Calculated properties

Crystal & System & Method & Remark & log10(net TOF / s⁻¹) at 150 °C, without competing reactions & log10(net TOF / s⁻¹) at 250 °C, without competing reactions & log10(net TOF / s⁻¹) at 350 °C, without competing reactions & log10(net TOF / s⁻¹) at 450 °C, without competing reactions \\
\hline
methylated amorphous SiO2 (a model of SiOCH), with 2.8 Si-CH3 and 1.4 OH per nm² & reaction C4H12NSi* + NH3 → C4H14N2Si + H* at a full inhibitor layer of bis(dimethylamino)dimethylsilane (bound by SiMe2(NMe2)2 + H* → SiC4H12N* + C2H7N; 0.7 per nm²), 1.45 nm² cell, gas at 10 Pa & transition-state theory on HSE06-D3(BJ)//r2SCAN+rVV10 & r2SCAN+rVV10 missed its lab check on layers' densities and losses; one patch of a glass that a learned potential made; the slab may have a lower form & -15.1 & -12.2 & -10.2 & -8.8 \\